Calculated properties

| Compound | System | Method | Remark | Bader partial charge on the reacting Ru atom in the transition-state structure [e] |
|---|---|---|---|---|
| bare Ru(0001) slab | reaction CCTBA → Co2(CO)6* + C6H10* (CCTBA = dicobalt hexacarbonyl tert-butylacetylene), 1.01 nm² cell | r²SCAN+rVV10 | crowded by its periodic images; the saddle covers only part of the step; the saddle may be that of another motion | 0.17 |